When Sb-121 Moessbauer spectrometry of Pt3RhSb8 (space group R-3) is calculated with r²SCAN, the mean isomer shift δ with respect to InSb is -0.39 mm/s. When Fe8TaSc3 (space group P3m1) is calculated with r²SCAN, the calculated Eg^SOC is 0.00 eV. We ran r²SCAN on NbZr3Sb (space group C2/m) and found that its electronic density of states N(EF) with SO coupling is 0.97 per eV per atom. We ran r2SCAN+rVV10 on C13H19NO3 (space group P-1) and found that its effective mass mn* for electrons 9° away from the a axis is 1.8 m0 and its conduction-band effective mass 11° off the ac-plane normal is 5.5 m0. We ran r²SCAN on SnAgSrBa (space group F-43m) and found that its imaginary part of the dielectric constant due to interband transitions at 0.5 eV is 25, its imaginary part of the dielectric constant due to interband transitions at 0.75 eV is 7.0, its imaginary part of the dielectric constant due to interband transitions at 1 eV is 7.5, its imaginary part of the dielectric constant due to interband transitions at 1.25 eV is 8.5, its imaginary part of the dielectric constant due to interband transitions at 1.5 eV is 14 and its imaginary part of the dielectric constant due to interband transitions at 2 eV is 9.6. We ran r²SCAN on Na4PaU3N8 (space group R-3m) and found that its valence band edge splitting ΔEv between spin channels is 0.17 eV and its width of the fully spin-polarized energy window above the CBM is 0.17 eV. We ran r²SCAN on Zn4GaAl7 (space group P-3m1) and found that its plasma energy ħω_p is 9.81 eV, its rms band velocity at the Fermi level is 13.1 ×10⁵ m/s, its bulk resistivity × electron mean free path is 7.16 ×10⁻¹⁶ Ω m², its minimum plasma energy ħω_p is 9.66 eV, its ωp,max is 10.12 eV and its resistivity–mean free path product along the best axis is 7.06 ×10⁻¹⁶ Ω m². We ran HSE06 on AgBSe2 (space group P-1) and found that its calculated smallest direct band-gap energy Eg,dir is 1.67 eV and its calculated Eg^SOC is 1.65 eV. We ran r²SCAN on La4YN5 (space group I4) and found that its electron band mass is 0.29 m0. When SnPt3Y (space group I4mm) is calculated with r²SCAN, the rigidity modulus is 44.3 GPa, the Young's modulus E is 118 GPa, the Poisson ratio is 0.34, the density ρ is 13 g/cm³, the hydrostatic bulk modulus is 120 GPa and the universal elastic anisotropy (AU) is 0.47. We ran r²SCAN on Sn3GaIr4Y2 (space group P-4m2) and found that its L* value is 76, its a* (CIELAB colour) is -2, its b* value is 4 and its C* value in CIELAB color space is 4. When GaCa2SbSe5 (space group Cmc21) is calculated with r2SCAN+rVV10, the volume is 25 Å³/atom.